Calculated properties

Formula & Space group & Case & Functional & Remark & Result \\
\hline
gas-phase ion-pair formation e⁻ + GeEtCl3 → GeCl3⁻ + C2H5⁺ + e⁻ & - & - & B2GP-PLYP-D3(BJ)//ωB97X-D3(BJ) & not checked against measurements & thermochemical threshold energy at 0 K 7.54 eV \\
iridium & Fm$\bar{3}$m, No. 225 & F–vacancy complex, F at a site neighboring 9 Ir & DFT (r2SCAN) & - & Bader charge of F -0.64 e; Bader volume of F 8.7 Å³ \\
zincblende SiGe & - & Mn at an interstitial site, alloy with ordered site occupancies, energetically preferred defect structure taken separately for each charge & DD-r2SCAN & not checked against measurements & relaxation volume (charge +2, Fermi level at the valence band top) 13.0 Å³; relaxation volume (charge +2, Fermi level at the conduction band bottom) 7.7 Å³; slope of the formation energy with tensile biaxial strain in the (001) plane (charge +2, Fermi level at the valence band top) -91 meV/%; slope of the formation energy with tensile strain under uniaxial stress along [110] (charge +2, Fermi level at the valence band top) -44 meV/% \\
non-crystalline In–Ga–Zn oxide with [In]:[Ga]:[Zn] = 1:2:1 & - & O atom (bonded to 2 Ga and 2 Zn at 1.81 to 2.33 Å), pristine structure from quench run 1 & DFT (r2SCAN) & such values missed their lab check; a learned potential made the glass & quadrupole coupling C_Q of ¹⁷O 2.84 MHz; field-gradient asymmetry η 0.50 \\
W-site Si at the commensurate WSi$_{2}$(110)/TaN(0001) heterointerface, with tetragonal WSi$_{2}$ and Ta-terminated TaN of WC type & - & interface supercell with 4:9 surface cells, twist 0.2°, TaN strain components 3.1% and 2.3%, 1 antisite atom per 0.71 nm² & DFT (r2SCAN) & this method missed its lab check; an idealized interface, with no sites tried inside the TaN; the host has moments that may be an artifact; the conductor would break within itself first & Rice-Wang change in the work of separation per antisite atom (negative if embrittling) (antisite atom on the TaN fracture surface) -1.39 eV; change in the work of separation per area (antisite atom on the TaN fracture surface) -0.31 J/m² \\
a-Ga$_{2}$O$_{3}$ with interstitial H & - & charge -1, hydroxyl O bonded to Ga at 1.86 and 1.97 Å, next O at 2.08 Å from H & DFT (r2SCAN) & a learned potential made the glass; this method's wavenumbers just missed their lab check & harmonic O-H stretch wavenumber 3704 cm-1; O-H bond length 0.968 Å; Bader charge of H 0.61 e \\
aqueous oxidation of the Ge-Ge bond of GeH2(GeH3)-GeH3 (a cluster model of germanium) by H2O2 with H3O⁺ & - & concerted oxidation pathway, 3 extra explicit waters, 1 mol L⁻¹ pre-associated etchant & r2SCAN-D4/SMD//B3LYP-D4 & this method missed its lab check & Gibbs energy of the reactant complex relative to the separated reactants (25 °C) 20.5 kJ/mol; Gibbs energy of the transition state relative to the separated reactants (2 Ge-O bonds form, Ge-Ge breaks, O-O breaks and H transfer, 25 °C) 91.7 kJ/mol; Gibbs energy of the product complex relative to the separated reactants (25 °C) -340.6 kJ/mol \\
alpha-Al2O3 & R-3c & F on O's site next to interstitial H, charge -1, spin 1/2, about C1 symmetry, nucleus: O with 4 Al at 1.84 to 2.13 Å, 2.13 Å from the atom with the most spin & DD-PBE0 on HSE06 geometries & this charge is never the stable one & isotropic ¹⁷O hyperfine coupling a -79.0 MHz; axial ¹⁷O hyperfine coupling b (A∥ = a + 2b) -6.26 MHz; quadrupole coupling eQVzz/h of ¹⁷O 2.56 MHz; net spin on the atom (in its Voronoi cell) 0.055 electrons \\
non-crystalline In–Ga–Zn oxide with [In]:[Ga]:[Zn] = 1:3:6 & - & O atom (bonded to 1 In, 1 Ga and 1 Zn; to 1 In, 1 Ga and 2 Zn without the defect; 3.60 Å from the defect) at an O vacancy (charge +2; the missing O was bonded to 1 Ga and 3 Zn; nearest metals Zn at 2.2 Å, Ga at 2.5 Å, Zn at 2.6 Å, Zn at 2.7 Å and Zn at 3.4 Å) & DFT (r2SCAN) & not checked against measurements; a learned potential made the glass; without the cell's charged background, about 0.2 eV higher per unit of positive charge; with the core hole its sign may differ & initial-state O 1s binding-energy shift (relative to its element's mean in the defect-free film) -0.32 eV; initial-state O 1s binding-energy shift (relative to the same atom without the defect) -0.27 eV \\
the gas-phase dissociative ionization e⁻ + CH → C + H⁺ + 2 e⁻ & - & - & PBE0-D3(BJ)//ωB97X-D3(BJ) & not checked against measurements & thermochemical threshold energy at 0 K 17.05 eV \\
clean Ru(0001) & - & Ta atom (bonded to 5 Cl, and to 3 Ru of the surface) of intact adsorbed TaCl5, adsorbate coverage of 0.99 per nm² & r2SCAN on r2SCAN+rVV10 geometries & - & Bader charge of Ta (ground state) 2.00 e; Bader charge of Ta (with the core hole, counting its charge) 1.49 e; adsorbate's gain of Bader electrons with the core hole (which overstates the charge transfer) 1.27 \\
gas-phase dissociation W(CO)4(CNMe)⁻ → W(CO)4 + CNMe⁻ (as loosely held pieces) & - & CNMe: methyl isocyanide & ωB97M-V//ωB97X-D3(BJ) & not checked against measurements & dissociation energy at 0 K 3.87 eV \\
single N-for-Se substitution in a freestanding 2H-WSe$_{2}$ monolayer strained in plane to ε$_{xx}$ = ε$_{yy}$ = +4% & - & - & r2SCAN+rVV10 & not checked against measurements & formation energy when neutral (from N2 gas and solid Se) 1.53 eV \\
SiO$_{2}$ on (001)-oriented Si$_{0.75}$Ge$_{0.25}$ strained to match the silicon lattice & - & Si atom (bonded to 3 Si at 2.36 to 2.62 Å and 1 Ge at 2.41 Å; 2.2 Å from the defect's centre; 3.3 Å into the Si0.75Ge0.25 from the interface) at a Si vacancy (charge -2; 4.8 Å into the Si0.75Ge0.25 from the interface) in a stack & r2SCAN ΔSCF on HSE06 geometries & atoms' shifts narrowly missed their lab check; one small model of the interface; the alloy is an ordered stand-in; the frozen core made Si's shifts 12% too large in test molecules & core-level Si 2p binding-energy shift (relative to the same atom without the defect) -1.04 eV \\
reaction MoBr* + H* → Mo* + HBr* on Mo/N-terminated β-Mo2N(001) & - & - & harmonic transition-state theory on optB88-vdW//rev-vdW-DF2 & the same calculation in rev-vdW-DF2 missed its lab check on barriers; the program warned about an electronic state; probably too high; no saddle, and the path may rise further & log10 of the forward rate constant in s⁻¹ (200 °C, per site at unit coverages) -13.1; log10 of the forward rate constant in s⁻¹ (300 °C, per site at unit coverages) -8.3; log10 of the forward rate constant in s⁻¹ (400 °C, per site at unit coverages) -4.9; log10 of the backward rate constant in s⁻¹ (300 °C, per site at unit coverages) 11.8 \\
isolated neutral Rb–Ba atom pair & - & vs. E$_{cm}$, classical scattering on the repulsive part of V(r), lowest state found & scalar-relativistic ωB97M-V & not checked against measurements & momentum-transfer cross section (at 100 eV) 6.14 Å²; momentum-transfer cross section (at 300 eV) 3.63 Å²; momentum-transfer cross section (at 1000 eV) 1.89 Å²; momentum-transfer cross section (at 3000 eV) 0.999 Å² \\
AlH(CH$_{2}$)(CH$_{3}$) + H$_{2}$O abstraction channel of the gas-phase AlH(CH$_{3}$)$_{2}$ + OH reaction & - & - & ωB97X-D3(BJ) & - & reaction entropy at 298 K and 1 bar 2.0 J/(mol K); zero-point contribution to the reaction enthalpy 1.5 kJ/mol \\
fcc aluminum & - & N hopping between interstitial positions, path: the lowest for long-range travel & DFT (PBEsol) & a doubtful electronic state; this method missed its lab check & migration barrier at a hydrostatic volume change of -1.5% 0.894 eV; migration barrier at a hydrostatic volume change of +1.5% 0.904 eV; migration barrier at -2% biaxial strain in the (111) plane in the most favourable orientation 0.857 eV; migration barrier at +2% biaxial strain in the (111) plane in the most favourable orientation 0.878 eV; migration barrier at -1% strain under uniaxial stress along [100] in the most favourable orientation 0.858 eV; migration barrier at +1% strain under uniaxial stress along [100] in the most favourable orientation 0.879 eV \\
non-crystalline In–Ga–Zn oxide with [In]:[Ga]:[Zn] = 2:1:3 & - & O atom (bonded to 2 In and 1 Ga at 1.93 to 2.19 Å), pristine structure from quench run 2 & r2SCAN with semicore states & such values missed their lab check; a learned potential made the glass & quadrupole coupling C_Q of ¹⁷O 3.36 MHz \\
Si(100)(2×1) with OH–Si–Si–H dimers all oriented the same way in the row, after Cl replaces 3.4 OH/nm² & - & recoil ejection of SiCl from the surface, 10.19 eV of recoil energy imparted along the outward normal to the entire SiCl moiety, attached via 3 Si–Si bonds with its Si lying 1.95 Å beneath the topmost atom, 1.18 nm² simulation cell, 0 K, single run & r2SCAN molecular dynamics & - & force pulling the SiCl back (at 109.17 fs) 0.64 eV/Å; force pulling the SiCl back (at 139.97 fs) 0.29 eV/Å \\
amorphous In-Zn oxide (In:Zn = 1:5) & - & O atom (neighbours Zn at 1.97 Å (which has 4 O), Zn at 2.04 Å (4 O), In at 2.11 Å (5 O), Zn at 2.18 Å (4 O); H at 2.18 Å; 2.18 Å from the defect) at interstitial H (charge 0; as H on metal; nearest metals Zn at 1.6 Å, Zn at 1.8 Å, In at 2.7 Å, Zn at 2.9 Å and Zn at 2.9 Å) & DFT (r2SCAN) & a learned potential made the glass; the structure isn't a minimum in HSE06; this form is never the stable one in HSE06 & isotropic ¹⁷O hyperfine coupling -47.0 MHz; principal ¹⁷O hyperfine value (smallest in size) -24.0 MHz; principal ¹⁷O hyperfine value (middle in size) -24.0 MHz; principal ¹⁷O hyperfine value (largest in size) -92.0 MHz \\
amorphous InGaZnO4 (cooled at 270 K/ps) & - & Ga atom (neighbours O at 1.88, 1.88, 1.98 and 1.99 Å; H at 1.80 Å; nearest metal In at 2.99 Å; 1.8 Å from the defect) at an O vacancy holding one H (charge +1; as H on metal; the missing O was bonded to 1 In, 1 Ga and 1 Zn; nearest metals Ga at 2.0 Å, In at 2.1 Å, Zn at 2.7 Å, In at 3.1 Å and Ga at 3.4 Å) & LAK on r2SCAN geometries & such values missed their lab check; a learned potential made the glass; the sign means little, as η is near 1 & quadrupole coupling C_Q of ⁷¹Ga 4.7 MHz; field-gradient asymmetry η 0.98 \\
pyridine adsorbed on bare rutile SnO2(110) & - & coverage 0.78 × 10¹⁴ cm⁻², molecular state & rev-vdW-DF2//r2SCAN+rVV10 & depends on the slab's thickness & adsorption energy (negative if bound) -1.79 eV \\
α-cristobalite SiO2(101) with 4.9 single silanols per nm² & - & Si atom (in C4H11O3Si; bonded to 3 O, and to O of the surface) of the adsorbed product of the step O-Si(OEt)3* + H2O → O-Si(OH)(OEt)2* + EtOH (earlier: Si(OEt)4 binds at O-H and loses OEt as EtOH), coverage 0.61 per nm² & r2SCAN ΔSCF on r2SCAN+rVV10 geometries & its lab check passed, but had no case like this; the product may have lower forms & core-level Si 2p3/2 binding energy (from the vacuum level of the adsorbate-free surface, calibrated to one measured line) 108.44 eV; core-level Si 2p3/2 binding-energy shift (relative to the substrate's own line) -0.20 eV; initial-state part of the Si 2p3/2 shift (relative to the substrate's own line) -0.29 eV; final-state (screening) part of the Si 2p3/2 shift (relative to the substrate's own line) 0.09 eV \\